Calculated properties

Q: What does PBEsol give for a Zr dopant on a Zn site in chalcopyrite zinc tin phosphide (1 in 10)?
A: The substitutional energy is 0.84 eV.

Task: estimate the r2SCAN+SOC result for monoclinic Pd2Au2Ag3 [No. 12].
Answer: E_form -0.12 eV per atom

Task: estimate the r²SCAN result for Cd substituting for In (8-fold site) in Y3In4 [R-3] (1 in 16).
Answer: substitutional energy 0.38 eV

Task: estimate the EAM (force field) result for tetragonal Cu4NiAgAl6 [No. 139] (remark: doubtful: it relaxed to a cell whose proportions differ from the given one's by over 8%).
Answer: cell volume per atom 15.2 Å3/atom

Q: What does PBEsol give for a neutral vacancy on the Se sublattice (next to 1 Cd and 3 Mg) in monoclinic Mg2Cd5Se2Te5 [No. 8] (42-atom cell, from the pure elements) (remark: doubtful: it relaxed to a cell whose proportions differ from the given one's by over 8%)?
A: The defect formation enthalpy ΔHf is 3.41 eV.

Task: estimate the PBEsol result for monoclinic Ba2Sr2PbGeS8 [No. 6].
Answer: median of the optical transition energies 5.507 eV

Task: estimate the HISS result for tetragonal HfTi2Al4 [No. 139].
Answer: theoretical band-gap energy 0.00 eV

Q: What does HSE06 give for monoclinic Ca2CuGe2 (0 1 0) [No. 12] (4.3 Å film) (remark: doubtful: it includes the strain energy of another functional's geometry)?
A: The γ_surf is 1.04 J/m2.

Task: estimate the r2SCAN+rVV10 result for an I dopant on a Se site (site 1 of 3) in monoclinic PdGeSe3 [No. 12] (1 in 18).
Answer: lattice parameter along the a axis 14.77 angstrom, cell length b 3.664 angstrom, c-axis length 9.546 angstrom, doped-site bond distance d_avg, averaged over the 2 nearest neighbours 2.704 angstrom and relative change in mean atomic volume 1.800 %

Task: estimate the r²SCAN result for hexagonal ordered Li3As0.5Sb0.5 (11-20) [No. 187] (4.5 Å film).
Answer: electron affinity 2.21 eV

Task: estimate the r2SCAN+D3(BJ) result for a Se dopant on a Te site in trigonal Sr2TeI2 [No. 164] (1 in 7).
Answer: substitutional energy -0.55 eV

Task: estimate the PBEsol+D3(BJ) result for a Hg dopant on a Cd site in wurtzite cadmium selenide [No. 186] (1 in 18) (remark: doubtful: it includes the strain energy of another functional's geometry).
Answer: substitutional energy 0.66 eV